First-principles data

Task: estimate the DFT-PBE result for monoclinic TaNbSe₃ (space group P2₁/m) (+1.5% uniaxial strain along [010]).
Answer: density of states N(E) averaged over approximately EF ± 0.2 eV 0.443 states/eV per atom, E_strain 1.214 meV per atom and uniaxial normal stress (compression negative) 1.611 GPa

Q: What does DFT (LDA) give for orthorhombic CdSbSnI (space group Pmmn)?
A: The density of states N(E) averaged over approximately EF ± 0.2 eV is 0.369 states/eV per atom.

Q: What does DFT-PBE give for tetragonal Pt₆ZnSn (space group P4/mmm) (-2.4% uniaxial strain along [001])?
A: The density of states N(E) averaged over approximately EF ± 0.2 eV is 0.740 states/eV per atom, the E_strain is 4.282 meV per atom and the uniaxial normal stress (compression negative) is -3.208 GPa.

Task: estimate the TPSS result for orthorhombic Pt₂SiGe (space group Pmc2₁) (+1.5% uniaxial strain along [100]).
Answer: density of states N(E) averaged over approximately EF ± 0.2 eV 0.243 states/eV per atom

Task: estimate the DFT-PBE result for trigonal PbWS₂Te₂ (space group P3m1).
Answer: density of states N(E) averaged over approximately EF ± 0.2 eV 0.578 states/eV per atom

Q: What does DFT-PBE give for hexagonal PVC₂ (space group P6₃mc)?
A: The density of states N(E) averaged over approximately EF ± 0.2 eV is 0.650 states/eV per atom.

Q: What does DFT-r2SCAN give for tetragonal Ge₂ZrSiN₄ (space group I4̄)?
A: The density of states N(E) averaged over approximately EF ± 0.2 eV is 0.161 states/eV per atom.

Task: estimate the DFT-PBE result for hcp Tm (space group P63/mmc) (+1.5% biaxial strain in the (0001) plane) (remark: doubtful: the result may have an error that comes from the set-up or the analysis).
Answer: density of states N(E) averaged over approximately EF ± 0.2 eV 10.84 states/eV per atom, average vF 0.344 10⁵ m/s and spin polarisation near the Fermi level -91.92 %